Computed values

compound  space group  case  functional  remark  calculated band gap [eV]
Co4La2GeSb3  P-4m2, tetragonal  -  r2SCAN+SOC  -  0.0
Pb2LiNaCl6  R3, rhombohedral  -  WC  -  3.8
Co3Ir  Imm2, orthorhombic  under biaxial strain of -0.8% in the (001) plane  PBEsol  -  0.0
NiCs2TeO6  P-3m1, trigonal  at 8 GPa  evGW@r2SCAN  -  4.9
SnSTe  P21/m, monoclinic  -  LAK  -  0.0
PbTiScN  P-6m2, hexagonal  -  LDA  -  0.0
Ag3AsSe3  R3c, rhombohedral  (0001) in-plane biaxial strain of +1.5%, no out-of-plane cell relaxation  r2SCAN  -  1.1
Te2SeSO8  Cm, monoclinic  -0.8% [100] uniaxial strain  HSE06  -  4.2
TlInF6  R-3, rhombohedral  -  HSE06  -  4.6
Hf2Ni3CuGa2  P3m1  -  TASK  -  0.0
Zn2SnCd2Te5  Cm, monoclinic  53% unlike-species pairs, Cm ordering  rev-vdW-DF2  doubtful: the cells may differ in a second way, such as a distortion that only some of them made, so their differences needn't come from the stated change  0.8
Y3SiN  Pm-3m, cubic  -  N12-SX  -  0.0
Sc2In3AlN6  P3m1  +2.4% biaxial strain in the (0001) plane  AK13  -  1.8
pyrite PtP2  -  -  r2SCAN  -  1.3
FeRbO6I  P312, trigonal  at 5 GPa  HSE06  -  3.2
Mn5Al6  Immm  -  PBEsol+DMFT  -  0.0
SAsF3  Pnma, orthorhombic  -  B1WC  -  3.7
Gd2NiAl4Si2  I4/mmm  -  PBEsol+SOC  -  0.0
BiZr2N  P63/mmc, hexagonal  -  LDA  -  0.0
Sc2SeTe2  R-3m, rhombohedral  under biaxial strain of +2.4% in the (0001) plane  sX-LDA  -  0.8
Mg2Cd3Se3TeS  Cm, monoclinic  -  HSE06  -  1.7
SnSi3  P-4m2, tetragonal  -  HSE06@PBE  -  0.7
Mo6ZrP4  P-6m2, hexagonal  -  PBEsol+DMFT  -  0.0
SnZnCdO4  P2/m, monoclinic  -  BLYP+D3  -  0.9